Task: estimate the PET-OMat-S+D3(BJ) (machine-learned potential) result for a neutral Se-on-Te antisite (site 1 of 3) in a sheet of InGa5Te3Se3 (36-atom cell, from the pure elements).
Answer: formation energy E_f -0.52 eV

Q: What does GFN1-xTB (tight binding) give for Ge₃Si₃C₄ (C2)?
A: The electronic DOS in a window of about ±0.4 eV centered on the Fermi energy is 0.136 states/eV per atom.

Q: What does r²SCAN give for a neutral Cᵢ center in Pd₃AgZn (C2/m) (30-atom supercell)?
A: The maximum host-atom displacement Δr_max is 0.079 Å.

Q: What does GGA-PBEsol give for Ag₈Cu (R3̄)?
A: The bulk modulus is 123 GPa.

Q: What does N12 give for LaAlO (P4/nmm)?
A: The mean atomic volume is 21.5 Å^3/atom.

Task: estimate the r2SCAN+rVV10 result for a (101̄0)-oriented surface of Fe₃Al₂Si (P6₃/mmc) (8.3 Å slab).
Answer: electronic DOS in a window of about ±0.2 eV centered on the Fermi energy 0.468 states/eV per atom, spin polarisation of the electronic states near the Fermi level -41.38 % and largest local spin magnetic moment μ_spin 2.636 Bohr magnetons

Q: What does HISS give for the (110) surface of Y5Te (P4/mmm) (13.4 Å film) (remark: doubtful: it includes the strain energy of another functional's geometry)?
A: The surface energy per unit area is 0.87 J/m2.

Task: estimate the HSE result for a (100)-oriented surface of CoNbGe₂ (P4/nmm) (12.9 Å slab).
Answer: theoretical E_gap 0.00 eV

Q: What does HSE give for an Al_{Co} center (site 6 of 7) in Co₇Pd₂Ni₅ (P3m1) (doped with 14.3% aluminum) (remark: doubtful: the run may have ended in a false, metastable or unconverged electronic or spin state)?
A: The electronic DOS in a window of about ±0.4 eV centered on the Fermi energy is 0.313 states/eV per atom, the spin polarisation of the electronic states near the Fermi level is -24.37 %, the net spin magnetization integrated over the cell is 16.14 Bohr magnetons and the largest local spin magnetic moment μ_spin is 2.161 Bohr magnetons.

Task: estimate the HISS result for a slab cut parallel to the (010) plane of Zr₂PtGe (slab thickness of about 8 Å, indexed in the ordered cell, Pt atoms nearest the surface replaced with Ag).
Answer: theoretical E_gap 0.00 eV

Q: What does SevenNet-0+D3(BJ) (machine-learned potential) give for CsScHgF₆ (P312)?
A: The bulk modulus is 24 GPa.

Q: What does r2SCAN+D3(BJ)-ATM give for Ag₆Cu₃Al₂In (C2/m) (remark: doubtful: it includes the strain energy of another functional's geometry)?
A: The enthalpy of formation is 0.02 eV atom⁻¹.

Task: estimate the GGA-PBEsol result for Pd6AuZn (P4/mmm).
Answer: electronic DOS in a window of about ±0.4 eV centered on the Fermi energy 0.929 states/eV per atom

Q: What does PET-OMat-S (machine-learned potential) give for a (101̄0)-oriented surface of Sc₃CuZn₃Si₂ (P6̄2m) (22.1 Å slab)?
A: The surface energy per unit area is 1.54 J/m2.

Q: What does LDA give for Y₂Ge₃ (Immm)?
A: The electronic DOS in a window of about ±0.2 eV centered on the Fermi energy is 0.376 states/eV per atom.

Task: estimate the BLYP result for FrLi₂As (Pmmn) (remark: doubtful: the gap is so narrow that the bands may be inverted).
Answer: harmonic average of the effective mass of holes over crystal directions 0.294 mₑ

Task: estimate the LDA result for the (110) surface of ZrPtZn2 (F-43m) (8.9 Å film) (remark: doubtful: it includes the strain energy of another functional's geometry).
Answer: surface energy per unit area 2.15 J/m2

Q: What does HSE give for a (0001)-oriented surface of Ta₃Se₄ (P6₃/m) (8.5 Å slab) (remark: doubtful: it includes the strain energy of another functional's geometry)?
A: The surface energy per unit area is 1.10 J/m2.

Q: What does HISS give for a sheet of In5GaTeSe5 (Cm) (2 layers) (remark: doubtful)?
A: The ionization potential (IP) is 6.21 eV.

Task: estimate the r2SCAN+D3(BJ)-ATM result for a (101̄1)-oriented surface of CaIr₂O₆ (P3̄1m) (9.9 Å slab) (remark: doubtful).
Answer: largest local spin magnetic moment μ_spin 0.864 Bohr magnetons

Q: What does LDA give for Sc4As2PSe (P4/mmm)?
A: The electronic DOS in a window of about ±0.4 eV centered on the Fermi energy is 0.247 states/eV per atom and the E_mix (ref. Sc₄As₃Se and Sc₄P₃Se, both Pm3̄m) is 5.761 meV per atom.

Task: estimate the HSE result for a Ba_{Mg} center (12-fold site) in dimagnesium silicide (Pnma) (site fraction 1/16).
Answer: substitution energy 0.87 eV

Q: What does vdW-DF give for K2PbMoWO8 (R3m) (remark: doubtful: it includes the strain energy of another functional's geometry)?
A: The E_mix (ref. K₂PbMo₂O₈ and K₂PbW₂O₈, both R3̄m) is 0.415 meV per atom.

Task: estimate the WC result for Zr₄Ir₄FeCoNi₂Al₄ (I4̄2m).
Answer: mean atomic volume 14.9 Å^3/atom